Calculated properties

| compound | method | remark | thermochemical threshold energy at 0 K [eV] |
|---|---|---|---|
| the gas-phase ion-pair formation e⁻ + PPhCl2 → PCl2⁻ + Ph⁺ + e⁻ | r²SCAN-D4//ωB97X-D3(BJ) | not checked against measurements | 9.93 |
| the gas-phase ion-pair formation e⁻ + SiCl2(OSiH3) → SiCl2⁻ + SiH3O⁺ (rearranged) + e⁻ | CCSD(T)//ωB97X-D3(BJ) | not checked against measurements | 8.83 |